Simulation summary

- Cd3SSe2 (space group P3m1), neutral Se vacancy defect (VSe) (site 1 of 4), 36-atom simulation cell, with respect to the elemental phases: PBEsol formation energy 2.6 eV
- MnRuNiGa (space group F-43m), neutral Ru-on-Ga antisite (RuGa), 32-atom simulation cell, with respect to the elemental phases: PBEsol (remark: doubtful: the cells may be in different spin or electronic states, so their differences needn't come from the stated change) formation energy 2.6 eV
- niobium(V) oxybromide (space group P-421m), neutral Nb vacancy defect (VNb), 40-atom simulation cell, with respect to the elemental phases: HSE06+D3(BJ) (remark: doubtful: it includes the strain energy of another functional's geometry) formation energy 8.9 eV
- Ga2AlSb3 (space group Pmm2), neutral Al-on-Ga antisite (AlGa) (site 2 of 3), 24-atom simulation cell, with respect to the elemental phases: SOGGA11 (remark: doubtful: it includes the strain energy of another functional's geometry) formation energy -0.4 eV